DFT results

## bare Al(111), Ga atom (in C2H6Ga; bonded to 2 C, and to 3 Al of the surface) of the adsorbed product of the step GaMe3 → GaMe2* + Me*, coverage 0.91 per nm²
RPBE ΔSCF on r2SCAN+rVV10 geometries results
remark: its lab check passed, but had no case like this; its calibration, in a metal, may not carry over; the product may have lower forms
Ga 2p3/2 core-level binding energy relative to EF (calibrated against one experimental peak): 1116.25 eV

## amorphous InGaZnO4 with a surface OH density of 6.9 nm⁻², surface Ga atom (bonded to 4 O, and to O of the adsorbate; 2.2 Å below the adsorbate-free surface's top heavy atom) beside the adsorbed product of the step O-HfCl3* + H2O → O-HfCl2(OH)* + HCl (earlier: HfCl4 binds at O-H and loses Cl as HCl), 0.86 nm⁻² coverage
HSE06 ΔSCF on r2SCAN+rVV10 geometries results
remark: its lab check passed, but had no case like this; one small patch, and a learned potential made the glass; the surface is metastable, as it has a lower form; its calibration, in a metal, may not carry over; the product may have lower forms
Ga 2p3/2 binding energy (referenced to the vacuum level of the adsorbate-free surface, calibrated to one measured line): 1122.09 eV

## bare GaAs(110) surface, surface Ga atom (bonded to 3 As, and to S of the adsorbate; 0.4 Å below the adsorbate-free surface's top heavy atom) beside intact adsorbed H2S, 0.74 nm⁻² coverage
PBEsol ΔSCF on r2SCAN+rVV10 geometries results
remark: its lab check passed, but had no case like this; its calibration, in a metal, may not carry over
Ga 2p3/2 binding energy (referenced to the vacuum level of the adsorbate-free surface, calibrated to one measured line): 1121.77 eV

## pristine β-Ga2O3(010), surface Ga atom (bonded to 3 O, and to F of the adsorbate; 0.2 Å below the adsorbate-free surface's top heavy atom; one of 2 alike) beside reacted MoF6 (split into F4Mo (on Ga and O) and 2 × F (on Ga)), 0.73 nm⁻² coverage
PBEsol ΔSCF on r2SCAN+rVV10 geometries results
remark: its lab check passed, but had no case like this; the surface is metastable, as it has a lower form; its calibration, in a metal, may not carry over; other products may be lower
Ga 2p3/2 binding energy (referenced to the vacuum level of the adsorbate-free surface, calibrated to one measured line): 1123.17 eV

## bare GaN(10-10) surface, surface Ga atom (bonded to 3 N, and to I of the adsorbate; 0.1 Å below the adsorbate-free surface's top heavy atom) beside reacted SiH2I2 (split into H2ISi (on Ga and N) and I (on Ga)), 1.01 nm⁻² coverage
HSE06 ΔSCF on r2SCAN+rVV10 geometries results
remark: its lab check passed, but had no case like this; its calibration, in a metal, may not carry over; other products may be lower
Ga 2p3/2 binding energy (referenced to the vacuum level of the adsorbate-free surface, calibrated to one measured line): 1121.82 eV

## (101) surface of α-cristobalite SiO2 with a single-silanol density of 4.9 nm⁻², Ga atom (in C4H10GaO3; bonded to O and C, and to 2 O of the surface) of the adsorbed product of the step O-GaEt2* + O3 → O-GaEt(OOOEt)* (earlier: GaEt3 binds at O-H and loses Et as C2H6), 0.61 nm⁻² coverage
HSE06 ΔSCF on r2SCAN+rVV10 geometries results
remark: its lab check passed, but had no case like this; its calibration, in a metal, may not carry over; the product may have lower forms
Ga 2p3/2 binding energy (referenced to the vacuum level of the adsorbate-free surface, calibrated to one measured line): 1123.47 eV

## clean (0001) face of Al2O3 in the alpha phase, Ga atom (bonded to 3 Cl, and to 3 O of the surface) of intact adsorbed GaCl3, 0.73 nm⁻² coverage
r2SCAN ΔSCF on r2SCAN+rVV10 geometries results
remark: its lab check passed, but had no case like this; its calibration, in a metal, may not carry over
Ga 2p3/2 binding energy (referenced to the vacuum level of the adsorbate-free surface, calibrated to one measured line): 1124.03 eV